Computed values

LAK on r²SCAN geometries gives an O atom (bonded to 3 Ga; 2.72 Å from the defect) at interstitial H (charge -1; as H on metal; nearest metals Ga at 1.5 Å, Ga at 3.0 Å, Ga at 3.1 Å, Ga at 3.1 Å and Ga at 3.2 Å) in amorphous form of Ga₂O₃ (remark: such values missed their lab check; a learned potential made the glass; usually not the lowest form at this charge) an electric quadrupole coupling constant C_Q of the O-17 nucleus of 4.33 MHz. PBEsol ΔSCF on r²SCAN+rVV10 geometries predicts that an F atom (bonded to Si of the surface; one of 2 alike) of reacted XeF2 (split into Xe (with no bond to the surface) and 2 × F (on Si)) on clean Si(100)-p(2×2) with buckled dimers (surface coverage 0.85 nm⁻²) (remark: not checked against measurements; other products may be lower) has a ΔEB(F 1s) relative to Xe-bonded F in XeF₂ gas of -1.09 eV. LAK + Boltzmann transport with a constant mean free path predicts that L12 LaPd3 [Pm-3m] (r2SCAN structure) (remark: the same calculation in r2SCAN missed its lab check) has an apparent carrier conc. n_Hall at 295 K (from magnitude of avg. RH) of 5.06 ×10²² cm⁻³ and a 295 K Hall mobility per nm of MFP of 0.652 cm2/V·s. DFT (r2SCAN) gives an O atom (bonded to 2 In and 1 Ga; 2.90 Å from the defect) at interstitial H (charge +1; as a hydroxyl; nearest metals Ga at 2.3 Å, In at 2.6 Å, In at 2.8 Å, In at 3.0 Å and In at 3.0 Å) in amorphous In-Ga oxide (In:Ga = 3:1) (remark: not checked against measurements; a learned potential made the glass; without the cell's charged background, about 0.2 eV higher per unit of positive charge; with the core hole its sign may differ) an O 1s BE shift (initial state only) vs. mean O BE of the defect-free film of -0.05 eV and an initial-state O 1s core-level binding energy shift relative to the same atom in the defect-free structure of 0.10 eV. DFT (r2SCAN) predicts that sulfur replacing silicon (S(Si)) in 4H-carborundum [P6₃mc] (4H polytype, charge +2, on the Si site with 4 C at 1.88 to 1.89 Å, atom: Si with 4 C at 1.86 to 1.95 Å, 3.1 Å from the defect) has a net Bader charge on Si in the ground state of 2.73 e and a shift in the QTAIM atomic charge of Si from its value in the defect-free crystal of -0.01 e. rev-vdW-DF2 gives the band of the O-H stretch of weakly hydrogen-bonded OH bonded to Hf (the higher in wavenumber of 2 such; one mode per cell) at the reacting site after the step O-H* + HfI4 → O-HfI3* + HI on hydroxylated monoclinic HfO₂(-111) with terminal and bridging OH densities of 2.3 and 2.3 nm⁻² respectively (cell area 1.3 nm²) (remark: such values missed their lab check in r2SCAN+rVV10; the product may have lower forms) a ν̃_harm of 3622 1/cm. HSE06 on r²SCAN geometries predicts that a Ga atom (neighbours O at 1.88, 1.91, 1.93, 1.99 and 1.99 Å; nearest metal In at 2.71 Å; 4.28 Å from the defect) at an O vacancy (charge +1; the missing O was bonded to 3 Ga; nearest metals Ga at 1.7 Å, Ga at 1.9 Å, Ga at 2.6 Å, Ga at 3.4 Å and Zn at 3.4 Å) in amorphous In-Ga-Zn oxide (In:Ga:Zn = 1:2:1) (remark: not checked against measurements; a learned potential made the glass; this method's Ga and In couplings were 30 to 70% too small in two measured radicals; the isotropic part lacks core polarization; this form is never the stable one in HSE06) has a Ga-69 isotropic HFCC of 22.2 MHz, a smallest-magnitude principal component of the ⁶⁹Ga HFC tensor of 20.5 MHz, a principal ⁶⁹Ga HFCC (middle in magnitude) of 20.8 MHz and a ⁶⁹Ga hyperfine principal value (largest in magnitude) of 25.4 MHz. ωB97M-V/C-PCM//B3LYP-D4 gives the aqueous reaction Si(OH)3(CH3) + H2O2 → Si(OH)3(OCH3) + H2O (undissociated molecules at 1 mol/L in pure water, no explicit solvent) (remark: checked against only a few measurements) a Gibbs free energy change for the reaction at 25 °C of -328.7 kJ/mol. r²SCAN+rVV10 gives Mg-doped tetragonal (P42/nmc) ZrO₂ with Mg on 3.12% of cation sites and compensating vacancies on 1.56% of O sites (in-plane cell vectors of the polar phase's (001) plane scaled by -3% biaxial strain, own orientation of lowest energy, one special quasi-random Zr₃₁MgO₆₃ cell) a cell volume per cation of 32.72 Å^3 and an in-plane film stress, averaged over the two in-plane directions (tensile > 0) of -8.6 GPa. transition-state theory on r²SCAN+rVV10 predicts that RuO4 adsorbed on a full inhibitor layer of butylphosphonic acid (bound by BuPO3H2 → PC4H10O3* + ½ H2; 5.6 per nm²), less one molecule per cell, on clean (100)-oriented TiN surface (1.78 nm² slab cell, gas phase at 10 Pa) (remark: not checked against measurements; its electronic state is in doubt; the adsorbed precursor is ionized, so this holds only at about one per cell; with estimated vibrations) has a log10 of the equilibrium site occupancy (fraction of sites) by the intact molecule at 250 °C, neglecting reactions of 0.0. ωB97M-V/C-PCM//B3LYP-D4 with no outer waters gives [Si(OH)₄](aq) + H₄SiO₄(aq) = [Si(H₃SiO₄)(OH)₃](aq) + H₂O (ligand, in any protonation state: silicate) (remark: not checked against measurements, and ωB97M-V/SMD's mean absolute error on binding constants is 8.1 log units) a common logarithm of the reaction equilibrium constant at 25 °C of 0.7. PBEsol + harmonic transition-state theory on rescaled r²SCAN geometries and vibrations predicts that one oxygen atom introduced into the amorphous Ta₄N₅ structure (neglecting quantum-mechanical tunneling, mean for the set of cells) (remark: not checked against measurements; a most stable site has a host atom moved to another place, and a lower one may have been missed; a lower path may have been missed; for H in metallic glasses such barriers are mostly above the measured ones; a learned potential made the glass; may be off by several orders of magnitude) has a diffusion coefficient at 25 °C as log₁₀(D/(m²/s)) of -63.3, a diffusion coefficient at 100 °C as log₁₀(D/(m²/s)) of -51.9 and a diffusion coefficient at 400 °C as log₁₀(D/(m²/s)) of -31.8.